DFT results

With ωB97M-V/SMD//B3LYP-D4, we obtain for the first transition state in the aqueous cleavage of the Si-O bond of Si(OSi(OH)3)2F-OSi(OH)3 (a cluster model of SiO2) by water (3 further explicit waters, in pure water, associative path; at this point: Si-O forms) a Wiberg bond order (WBO) of the silicon–oxygen bond to the leaving group of 0.64, a net atomic charge of the silicon centre from intrinsic atomic orbitals of 1.98 e, an IAO partial charge of the leaving oxygen atom of -1.02 e and a Wiberg index of the developing Si···O bond of 0.21.

Calculations on the second transition state in the aqueous cleavage of the Si-O bond of Si(CH=CH2)(OH)2-OSiH3 (a cluster model of a low-k film or a silane's monolayer) by HF with H3O⁺ (3 further explicit waters, etchant at 1 mol/L, its parts already together, associative path; at this point: H transfer) with ωB97M-V/SMD//B3LYP-D4 yield a Wiberg bond order (WBO) of the silicon–oxygen bond to the leaving group of 0.42, a net atomic charge of the silicon centre from intrinsic atomic orbitals of 1.82 e and an IAO partial charge of the leaving oxygen atom of -0.90 e.

Calculations on the first intermediate in the aqueous cleavage of the Si-O bond of Si(NH2)(OH)2-OSiH3 (a cluster model of silicon oxynitride) by H3PO4 (3 further explicit waters, etchant at 1 mol/L, associative path; at this point: adduct) with ωB97M-V/SMD//B3LYP-D4 yield a Wiberg bond order (WBO) of the silicon–oxygen bond to the leaving group of 0.66, a net atomic charge of the silicon centre from intrinsic atomic orbitals of 1.86 e and an IAO partial charge of the leaving oxygen atom of -1.03 e.

Calculations on the second intermediate in the aqueous cleavage of the Si-O bond of SiH3-OH by HF (3 further explicit waters, etchant at 1 mol/L, associative path; at this point: adduct) with ωB97M-V/SMD//B3LYP-D4 yield a Wiberg bond order (WBO) of the silicon–oxygen bond to the leaving group of 0.19, a net atomic charge of the silicon centre from intrinsic atomic orbitals of 1.07 e, an IAO partial charge of the leaving oxygen atom of -0.72 e and a Si–F Wiberg index for the newly created bond of 0.53.

Calculations on the first intermediate in the aqueous cleavage of the Si-O bond of Si(OH)3-OAl(OH)2(H2O) (a cluster model of a silicate of Al) by HF with H3O⁺ (3 further explicit waters, etchant at 1 mol/L, its parts already together, associative path; at this point: adduct) with ωB97M-V/SMD//B3LYP-D4 yield a Wiberg bond order (WBO) of the silicon–oxygen bond to the leaving group of 0.73, a net atomic charge of the silicon centre from intrinsic atomic orbitals of 1.90 e, an IAO partial charge of the leaving oxygen atom of -1.08 e and a Si–F Wiberg index for the newly created bond of 0.38.

With ωB97M-V/SMD//B3LYP-D4, we obtain for the third transition state in the aqueous cleavage of the Si-O bond of SiF2-O in the ring SiF2O(SiH2O)2 (a cluster model of strained SiO2) by water (helped by H3PO4) (3 further explicit waters, etchant at 1 mol/L, associative path; at this point: Si-O breaks and H transfer) a Wiberg bond order (WBO) of the silicon–oxygen bond to the leaving group of 0.42, a net atomic charge of the silicon centre from intrinsic atomic orbitals of 1.97 e and an IAO partial charge of the leaving oxygen atom of -0.93 e.

Calculations on the second intermediate in the aqueous cleavage of the Si-O bond of SiF3-OGe(OH)3 (a cluster model of SiGe's oxide) by HF (3 further explicit waters, etchant at 1 mol/L, associative path; at this point: adduct) with ωB97M-V/SMD//B3LYP-D4 yield a Wiberg bond order (WBO) of the silicon–oxygen bond to the leaving group of 0.49, a net atomic charge of the silicon centre from intrinsic atomic orbitals of 1.99 e and an IAO partial charge of the leaving oxygen atom of -0.90 e.

With ωB97M-V/SMD//B3LYP-D4, we obtain for the second intermediate in the aqueous cleavage of the Si-O bond of SiH2(OSiH3)-OSiH3 (a cluster model of hydrogen silsesquioxane) by HF with H3O⁺ (3 further explicit waters, etchant at 1 mol/L, its parts already together, associative path; at this point: adduct) a Wiberg bond order (WBO) of the silicon–oxygen bond to the leaving group of 0.70, a net atomic charge of the silicon centre from intrinsic atomic orbitals of 1.40 e, an IAO partial charge of the leaving oxygen atom of -0.99 e and a Si–F Wiberg index for the newly created bond of 0.56.

With ωB97M-V/SMD//B3LYP-D4, we obtain for the second transition state in the aqueous cleavage of the Si-O bond of SiF2-O in the ring SiF2O(SiH2O)4 (a cluster model of SiO2) by HF2⁻ (3 further explicit waters, etchant at 1 mol/L, associative path; at this point: Si-F forms and H transfer) a Wiberg bond order (WBO) of the silicon–oxygen bond to the leaving group of 0.62, a net atomic charge of the silicon centre from intrinsic atomic orbitals of 1.96 e, an IAO partial charge of the leaving oxygen atom of -1.02 e and a Wiberg index of the developing Si···F bond of 0.18.

With ωB97M-V/SMD//B3LYP-D4, we obtain for the second intermediate in the aqueous cleavage of the Si-O bond of Si(OH)2(O⁻)-OSiH3 (a cluster model of SiO2 in an alkali) by water (helped by H3PO4) (3 further explicit waters, etchant at 1 mol/L, associative path; at this point: adduct) a Wiberg bond order (WBO) of the silicon–oxygen bond to the leaving group of 0.49, a net atomic charge of the silicon centre from intrinsic atomic orbitals of 1.86 e and an IAO partial charge of the leaving oxygen atom of -0.99 e.

With ωB97M-V/SMD//B3LYP-D4, we obtain for the second transition state in the aqueous cleavage of the Si-O bond of SiF3-OSO2OH (a cluster model of SiO2 in sulfuric acid) by F⁻ (3 further explicit waters, etchant at 1 mol/L, associative path; at this point: Si-O forms and H transfer) a Wiberg bond order (WBO) of the silicon–oxygen bond to the leaving group of 0.58, a net atomic charge of the silicon centre from intrinsic atomic orbitals of 2.03 e, an IAO partial charge of the leaving oxygen atom of -0.95 e and a Wiberg index of the developing Si···O bond of 0.09.

Calculations on the first transition state in the aqueous cleavage of the Si-O bond of Si(OSiH3)2(OH)-OSiH3 (a cluster model of SiO2) by HF with acetic acid (3 further explicit waters, etchant at 1 mol/L, its parts already together, associative path; at this point: Si-F forms and H transfer) with ωB97M-V/SMD//B3LYP-D4 yield a Wiberg bond order (WBO) of the silicon–oxygen bond to the leaving group of 0.62, a net atomic charge of the silicon centre from intrinsic atomic orbitals of 1.90 e, an IAO partial charge of the leaving oxygen atom of -1.01 e and a Wiberg index of the developing Si···F bond of 0.20.